Calculated properties

AlNiRuMn [F-43m] by MACE-MPA-0 (machine-learned potential) → frequency of the lowest Γ-point optical mode (negative values denote imaginary frequencies) 192.7 1/cm
Zr2Lu2O7 [C2/m] by SevenNet-l3i5+D3(BJ) (machine-learned potential) → frequency of the lowest Γ-point optical mode (negative values denote imaginary frequencies) 48.34 1/cm
SnS [P4/nmm], (0 0 1) facet, 5.7 Å film by PBEsol → ionisation energy 4.43 eV; vs experiment: SnS (Pnma): ionisation energy 4.71 eV (single crystal, 300 K, XPS)
Ti2PS2 [R-3m] by vdW-DF3-opt2 → ΔEf -1.37 eV/atom
La2CaSi2 [P4/mbm], neutral B interstitial (B_i), 30-atom cell by MS-PBEl → electronic DOS in a window of about ±0.4 eV centered on the Fermi energy 0.431 states/eV per atom
Zr2Hf3Se10, substitutional vanadium impurity at the Zr site in a sheet, 1 in 4 by r²SCAN (remark: doubtful: the moment doesn't fit the electron count, so bands are partly filled on this k-mesh) → calculated max. energy gap near EF 0.396 eV, calculated energy gap between occupied and unoccupied states 0.000 eV
Al2CaTe4 [Cccm], substitutional Ge impurity at the Al site (Ge_Al), 1 in 12 by HSE06 → calculated max. energy gap near EF 1.104 eV, calculated energy gap between occupied and unoccupied states 0.000 eV
Cd3Mg2S3Se2 [R3m], (11-20) facet, 8.3 Å film by PBEsol+D3 (remark: doubtful: it includes the strain energy of another functional's geometry) → surface energy γ 0.65 J/m^2
MgMnBi2S4Cl2 [C2/m] by PET-OMat-S (machine-learned potential) (remark: not the ground state) → ΔEf -0.89 eV/atom
AlGa4Fe [I4/mcm], substitutional In impurity at the Al site (In_Al), 1 in 4 by r²SCAN → electronic DOS in a window of about ±0.4 eV centered on the Fermi energy 0.407 states/eV per atom
Zr4Sb2AsP [P-3m1] by PBEsol (remark: without LO-TO splitting) → ω_max(Γ) 380 1/cm
VBr2I [Cmcm] by HSE06+D3(BJ) → highest spin magnetic moment among all atomic sites 1.944 μB